Calculated properties

| Formula | Theory | Remark | Breaking Si-I bond distance at the TS [Å] | Magnitude of the imaginary frequency at the transition state in the rigid-slab approximation [cm⁻¹] | net charge on the adsorbate at the saddle point (Bader partitioning) [e] | ZPE correction to the forward barrier [eV] |
|---|---|---|---|---|---|---|
| dissociation of adsorbed SiI3OH into adsorbed SiI2OH and I on Mo/Si-terminated tetragonal MoSi2(110) | rev-vdW-DF2 | the barrier may be too low, as DFT didn't follow the whole path | 3.46 | 52 | -0.68 | -0.01 |